Simulation summary

BiFeSc2O6 (R3); r2SCAN+U; K_0: 168 GPa
FePtSnO6 (P42nm); r2SCAN+U; K_0: 216 GPa
Pd6SnTeS (I4mm); DFT (r2SCAN); K_0: 117 GPa
Zr13Zn2 (P-1); DFT (r2SCAN); K_0: 97 GPa
NbFe4Ir (F-43m); DFT (r2SCAN); K_0: 202 GPa
In4AsS3 (I4/mmm); DFT (r2SCAN); K_0: 69 GPa
C9H6O (P212121); r2SCAN+rVV10; K_0: 13 GPa
PdGa4Al (I4/mcm); DFT (r2SCAN); K_0: 94 GPa
Ba2Fe2Si2C (C2/m); DFT (r2SCAN); K_0: 44 GPa
Ba2ZnF6 (P21/c); DFT (r2SCAN); K_0: 38 GPa
Nb2Fe (I4/mcm); DFT (r2SCAN); K_0: 178 GPa
C18H20N4O8 (P-1); r2SCAN+rVV10; K_0: 14 GPa
Fe4Ru8Ga3Ge (R-3m); DFT (r2SCAN); K_0: 239 GPa
Y2Ni3AuGa4 (P-4m2); DFT (r2SCAN); K_0: 119 GPa
ScFe2NiC (P4/mmm); DFT (r2SCAN); K_0: 156 GPa
Zn2AlCr3S8 (R-3m); DFT (r2SCAN); K_0: 95 GPa
W2NiB2 (Immm); DFT (r2SCAN); K_0: 347 GPa
CoNi2Ga4 (I4/mmm); DFT (r2SCAN); K_0: 150 GPa
Ho4RhIn (F-43m); DFT (r2SCAN); K_0: 68 GPa
Ti8Al2C3N3 (P-3m1); DFT (r2SCAN); K_0: 195 GPa
D019 Ti3Ga; DFT (r2SCAN); K_0: 125 GPa
Sc4CoAg (F-43m); DFT (r2SCAN); K_0: 79 GPa
Zn3Al2 (P21/m); DFT (r2SCAN); K_0: 89 GPa
lutetium (R-3m); DFT (r2SCAN); K_0: 47 GPa; vs measured: Lu (hcp, P63/mmc): bulk modulus 47.6 GPa
Sc4CuAg3 (P4/mmm); DFT (r2SCAN); K_0: 90 GPa
CrTeSe (P3m1); r2SCAN+rVV10; K_0: 39 GPa
Ti2Co3Sn (P-3m1); DFT (r2SCAN); K_0: 168 GPa
MgTi2Co3 (P4/mmm); DFT (r2SCAN); K_0: 112 GPa
Zr6N (P-31m); DFT (r2SCAN); K_0: 112 GPa
potassium ditungstate (P21/c); DFT (r2SCAN); K_0: 60 GPa
Sm3Co3Ga (Cmcm); DFT (r2SCAN); K_0: 74 GPa
CaNiGeSi (Cmcm); DFT (r2SCAN); K_0: 94 GPa